C2H2* → 2 CH* on W(110) by harmonic transition-state theory on optB88-vdW//rev-vdW-DF2 (remark: the same calculation in rev-vdW-DF2 missed its lab check on barriers) → lg(k_fwd/s⁻¹) at 200 °C 2.4, lg(k_fwd/s⁻¹) at 300 °C 4.3, lg(k_fwd/s⁻¹) at 400 °C 5.7, log10(k_rev/s⁻¹) at 300 °C, per site at unit coverages 1.3, log10 of the probability of reaction per surface impingement from the gas at 300 °C 0.0
surface reaction CH3CH(CH3)CH(CH3)CH3_ads → CH3CH(CH3)C(CH3)CH3_ads + H_ads on single-crystal Ru(10-15) by harmonic transition-state theory on r²SCAN+rVV10//rev-vdW-DF2 (remark: the same calculation in rev-vdW-DF2 missed its lab check on barriers) → lg(k_fwd/s⁻¹) at 200 °C 9.6, lg(k_fwd/s⁻¹) at 300 °C 10.0, lg(k_fwd/s⁻¹) at 400 °C 10.3, log10(k_rev/s⁻¹) at 300 °C, per site at unit coverages 5.7, log10 of the probability of reaction per surface impingement from the gas at 300 °C 0.0
surface reaction Zn(C2H5)F_ads → Zn(C2H5)_ads + F_ads on single-crystal Ir(111) by harmonic transition-state theory on RPBE//rev-vdW-DF2 (remark: no saddle was found on the path) → lg(k_fwd/s⁻¹) at 200 °C 12.5, lg(k_fwd/s⁻¹) at 300 °C 12.7, lg(k_fwd/s⁻¹) at 400 °C 12.9, log10 of the probability of reaction per surface impingement from the gas at 300 °C -0.3
reaction MoH2Cp2* + H* → MoHCp2* + H2* on Si-terminated hexagonal MoSi2(10-11) by harmonic transition-state theory on r²SCAN+rVV10//rev-vdW-DF2 (remark: the same calculation in rev-vdW-DF2 missed its lab check on barriers) → 200 °C forward rate constant per site at unit coverages, log10(k/s⁻¹) 3.2, 300 °C forward rate constant per site at unit coverages, log10(k/s⁻¹) 4.8, 400 °C forward rate constant per site at unit coverages, log10(k/s⁻¹) 6.0
the reaction CH3CCHC(CH2)O* + O* → CH3CCHC(CH)O* + OH* on Mo(321) by harmonic transition-state theory on rev-vdW-DF2 (remark: this method missed its lab check on barriers) → 200 °C forward rate constant per site at unit coverages, log10(k/s⁻¹) 0.2, 300 °C forward rate constant per site at unit coverages, log10(k/s⁻¹) 2.4, 400 °C forward rate constant per site at unit coverages, log10(k/s⁻¹) 3.9, log10(k_rev/s⁻¹) at 300 °C, per site at unit coverages 5.1
surface reaction CH2C(CH)OH_ads → CH2C(CH)O_ads + H_ads on single-crystal Cu(111) by harmonic transition-state theory on optB88-vdW//rev-vdW-DF2 (remark: the same calculation in rev-vdW-DF2 missed its lab check on barriers) → lg(k_fwd/s⁻¹) at 200 °C 0.8, lg(k_fwd/s⁻¹) at 300 °C 2.9, lg(k_fwd/s⁻¹) at 400 °C 4.4, log10(k_rev/s⁻¹) at 300 °C, per site at unit coverages 5.9
the reaction Mo(NH)* → Mo* + NH* on Mo/N-terminated β-Mo2N(001) by harmonic transition-state theory on r²SCAN+rVV10//rev-vdW-DF2 (remark: the same calculation in rev-vdW-DF2 missed its lab check on barriers; the program warned about an electronic state; the saddle has no imaginary mode on a rigid slab; the barrier may be too low, as DFT didn't follow the whole path) → lg(k_fwd/s⁻¹) at 200 °C 2.9, lg(k_fwd/s⁻¹) at 300 °C 4.5, lg(k_fwd/s⁻¹) at 400 °C 5.6
CNC(CH2)NC* → CH2CNC* + CN* on Rh(111) by harmonic transition-state theory on optB88-vdW//rev-vdW-DF2 (remark: the same calculation in rev-vdW-DF2 missed its lab check on barriers) → lg(k_fwd/s⁻¹) at 200 °C -0.8, lg(k_fwd/s⁻¹) at 300 °C 1.6, lg(k_fwd/s⁻¹) at 400 °C 3.2, log10(k_rev/s⁻¹) at 300 °C, per site at unit coverages 6.3
the reaction SiFI3* → SiI3* + F* on Ru/Si-terminated CsCl-type RuSi(110) by harmonic transition-state theory on r²SCAN+rVV10//rev-vdW-DF2 (remark: the same calculation in rev-vdW-DF2 missed its lab check on barriers; only an estimate, as no saddle converged; further bonds break past the saddle) → lg(k_fwd/s⁻¹) at 200 °C 7.1, lg(k_fwd/s⁻¹) at 300 °C 8.2, lg(k_fwd/s⁻¹) at 400 °C 9.0, log10(k_rev/s⁻¹) at 300 °C, per site at unit coverages 0.3, log10 of the probability of reaction per surface impingement from the gas at 300 °C 0.0
Ni(111)-mediated cleavage BH2OCH(CH2N(CH3)2)(CH3)_ads → dmap_ads + BH2_ads, dmap: 1-dimethylamino-2-propoxide by harmonic transition-state theory on RPBE//rev-vdW-DF2 → lg(k_fwd/s⁻¹) at 200 °C -0.7, lg(k_fwd/s⁻¹) at 300 °C 1.7, lg(k_fwd/s⁻¹) at 400 °C 3.4, log10(k_rev/s⁻¹) at 300 °C, per site at unit coverages 6.0, log10 of the probability of reaction per surface impingement from the gas at 300 °C -15.8
H loss from Si3H8* to give SiH3SiHSiH3* and H* on the Si-terminated (111) facet of C54-type TiSi2 already carrying 8.8 Si adatoms per nm², 1.36 nm² cell by harmonic transition-state theory on optB88-vdW//rev-vdW-DF2 (remark: the same calculation in rev-vdW-DF2 missed its lab check on clean surfaces' barriers) → lg(k_fwd/s⁻¹) at 200 °C 3.5, lg(k_fwd/s⁻¹) at 300 °C 5.0, lg(k_fwd/s⁻¹) at 400 °C 6.1, log10(k_rev/s⁻¹) at 300 °C, per site at unit coverages 0.0, log10 of the probability of reaction per surface impingement from the gas at 300 °C -6.5
reaction Al(CH3CH(CH2)CH3)3Cl* + NiCl* → Al(CH3CH(CH2)CH3)2Cl* + Ni(CH3CH(CH2)CH3)Cl* on Al/Ni-terminated NiAl(110) by harmonic transition-state theory on RPBE//rev-vdW-DF2 (remark: only an estimate, as no saddle converged) → 200 °C forward rate constant per site at unit coverages, log10(k/s⁻¹) 13.0, 300 °C forward rate constant per site at unit coverages, log10(k/s⁻¹) 13.0, 400 °C forward rate constant per site at unit coverages, log10(k/s⁻¹) 13.1, log10(k_rev/s⁻¹) at 300 °C, per site at unit coverages 3.7
reaction Al(iPr-amd)I* → Al(iPr-amd)* + I* on Al/Co-terminated CoAl(110), iPr-amd: N,N'-diisopropylacetamidinate by harmonic transition-state theory on optB88-vdW//rev-vdW-DF2 (remark: the same calculation in rev-vdW-DF2 missed its lab check on barriers; a bond is so stretched that an adsorbate may be little more than its pieces) → lg(k_fwd/s⁻¹) at 200 °C 8.9, lg(k_fwd/s⁻¹) at 300 °C 9.5, lg(k_fwd/s⁻¹) at 400 °C 10.0
the reaction Ta(NH3)Br5* → Ta(HBr)(NH2)Br4* on N-terminated ε-TaN(10-11) by harmonic transition-state theory on RPBE//rev-vdW-DF2 (remark: the path may rise further; only an estimate, as no saddle converged) → lg(k_fwd/s⁻¹) at 200 °C 0.4, lg(k_fwd/s⁻¹) at 300 °C 2.6, lg(k_fwd/s⁻¹) at 400 °C 4.2
the reaction NH2NH* → NH2* + NH* on Hf/N-terminated HfN(100) by harmonic transition-state theory on r²SCAN+rVV10//rev-vdW-DF2 (remark: the same calculation in rev-vdW-DF2 missed its lab check on barriers; the program warned about an electronic state) → lg(k_fwd/s⁻¹) at 200 °C 6.6, lg(k_fwd/s⁻¹) at 300 °C 7.8, lg(k_fwd/s⁻¹) at 400 °C 8.7, log10(k_rev/s⁻¹) at 300 °C, per site at unit coverages -7.9
TiBr2(a) + H(a) → TiBr(a) + HBr(a) on Al3Ti(110) (Al-terminated) by harmonic transition-state theory on r²SCAN+rVV10//rev-vdW-DF2 (remark: the same calculation in rev-vdW-DF2 missed its lab check on barriers) → 200 °C forward rate constant per site at unit coverages, log10(k/s⁻¹) -9.6, 300 °C forward rate constant per site at unit coverages, log10(k/s⁻¹) -5.5, 400 °C forward rate constant per site at unit coverages, log10(k/s⁻¹) -2.7
surface step CoH* + H* → Co* + H2* over Si-terminated CoSi2(111) by harmonic transition-state theory on r²SCAN+rVV10//rev-vdW-DF2 (remark: the same calculation in rev-vdW-DF2 missed its lab check on barriers; probably too high; only an estimate, as no saddle converged) → 200 °C forward rate constant per site at unit coverages, log10(k/s⁻¹) 9.2, 300 °C forward rate constant per site at unit coverages, log10(k/s⁻¹) 10.4, 400 °C forward rate constant per site at unit coverages, log10(k/s⁻¹) 11.3, log10(k_rev/s⁻¹) at 300 °C, per site at unit coverages 12.3
reaction Sc(CH3C(CH2)CH3)Cp2* → ScCp2* + CH3C(CH2)CH3* on Al/Sc-terminated Al3Sc(111) by harmonic transition-state theory on optB88-vdW//rev-vdW-DF2 (remark: the same calculation in rev-vdW-DF2 missed its lab check on barriers; the path may rise further; only an estimate, as no saddle converged) → lg(k_fwd/s⁻¹) at 200 °C 11.8, lg(k_fwd/s⁻¹) at 300 °C 11.8, lg(k_fwd/s⁻¹) at 400 °C 11.9, log10(k_rev/s⁻¹) at 300 °C, per site at unit coverages 6.9
SiHCl* → SiCl* + H* on the Si-terminated NiSi2(111) surface by harmonic transition-state theory on rev-vdW-DF2 (remark: this method missed its lab check on barriers) → lg(k_fwd/s⁻¹) at 200 °C 9.6, lg(k_fwd/s⁻¹) at 300 °C 10.2, lg(k_fwd/s⁻¹) at 400 °C 10.6, log10(k_rev/s⁻¹) at 300 °C, per site at unit coverages 10.0
reaction Al(CH3)(Cp)* → Al(CH3)* + (Cp)* on Al-terminated θ-CuAl2(001) by harmonic transition-state theory on r²SCAN+rVV10//rev-vdW-DF2 (remark: the same calculation in rev-vdW-DF2 missed its lab check on barriers; a bond is so stretched that an adsorbate may be little more than its pieces) → lg(k_fwd/s⁻¹) at 200 °C 12.2, lg(k_fwd/s⁻¹) at 300 °C 12.2, lg(k_fwd/s⁻¹) at 400 °C 12.2